According to LDA, cubic Ti in Fm-3m has a density of states within about 0.2 eV of the Fermi level of 1.581 states/eV per atom, a mean Fermi velocity of 3.782 10⁵ m/s, a shear modulus (Hill average) of 33.43 GPa, a Young's modulus (Hill average) of 91.97 GPa, an elastic constant C11 of 142.6 GPa and an elastic constant C12 of 113.6 GPa. Measurements on Ti (P63/mmc) find a shear modulus of 43.8 GPa (293 K, isotropic aggregate) and a Young's modulus of 107 GPa (in tension).
At the rMS-RPBEl level, Y6N5F in C2/m (remark: doubtful: it includes the strain energy of another functional's geometry) shows an energy of formation of -1.78 eV per atom.
According to PBEsol, orthorhombic Na₃LiSe₄ in Amm2 has an energy of formation of -0.71 eV per atom.
At the PET-MAD-S 1.6 (machine-learned potential) level, HfZr4N5 in I4/mmm shows a bulk modulus of 211 GPa.
At the evGW0@PBEsol level, trigonal SrSbAsO₆ in P-31m shows a computed smallest direct gap of 5.592 eV.
According to PET-OMAD-S+D3(BJ) (machine-learned potential), triclinic C₆H₁₀N₂₂O₄ in P-1 (at 3 GPa) has a lowest optical phonon at the zone centre (negative if imaginary) of 21.84 cm⁻¹.
At the PET-OMat-S (machine-learned potential) level, monoclinic HfMnAu₆ in C2/m (+2.4% uniaxial strain along [010]) shows an energy relative to the unstrained cell of 2.073 meV/atom and a uniaxial stress, positive in tension of 1.641 GPa.
According to r2SCAN, cubic U₃ReO₁₂ in Im-3m (+2.25% biaxial strain in the (110) plane, other dimensions held) (remark: doubtful: the cells may be in different spin or electronic states, so their differences needn't come from the stated change) has a density of states within about 0.4 eV of the Fermi level of 0.227 states/eV per atom, a spin polarisation near the Fermi level of 76.93 %, a largest spin moment on one atom of 0.456 μB and an energy relative to the unstrained cell of 14.02 meV/atom.
At the PBEsol level, CsScS2 in P63/mmc shows a mean electron mass of 0.52 electron masses.
According to TASK, rhombohedral Rb₂CaSe₂O₈ in R-3m (-2.25% biaxial strain in the (0001) plane) has a mean electron mass of 0.68 electron masses.
At the r2SCAN level, pentlandite-type Co₉Se₈ shows a computed band gap of 0.00 eV.
According to PBEsol, monoclinic Ir₂Sn₂SeS in Pc has a volume of 19.3 Å³ per atom.